First-principles data

When PuCrO3 (Pnma) is calculated with r2SCAN+U, the volume magnetization μ_0M is 1.02 T. When EuO4N (Aem2) is calculated with r2SCAN+rVV10, the volume magnetization μ_0M is 0.94 T. We ran r2SCAN+rVV10 on Hf2US6 (C2/m) and found that its volume magnetization μ_0M is 0.11 T and its degree of spin polarisation at the Fermi energy is 100 %. We ran r2SCAN on Ni2Ag2AsO6 (C2/m) and found that its volume magnetization μ_0M is 0.26 T and its degree of spin polarisation at the Fermi energy is 100 %.